compound	space group	functional	elastic shear modulus [GPa]	Young's modulus [GPa]	Poisson coefficient	mass per unit volume [g/cm^3]	bulk modulus under hydrostatic loading [GPa]	universal anisotropic index
CuSrSi	P6̄m2	r2SCAN	29.5	76.6	0.30	4.39	62.1	0.23
Ga₇Sc	Fm3̄m	r2SCAN	12.3	34.9	0.42	6.30	69.4	1.4
MnTaZr₂	P4mm	r2SCAN	54.7	144	0.32	9.46	130	0.54
Al₇Mg	Fm3̄m	r2SCAN	46.8	118	0.26	2.67	83.6	0.06
Co₄MnHf₅	P4/mmm	r2SCAN	81.5	208	0.28	12.4	156	0.08
Li₁₃P₄N₁₀Br₃	Fm3̄m	r2SCAN	41.0	103	0.25	2.88	69.0	1.6
PtMnSc₂C	P4/mmm	r2SCAN	81.9	204	0.24	7.58	133	0.33
FeNiGa2	P4/mmm	r2SCAN	67.0	175	0.31	8.61	150	1.2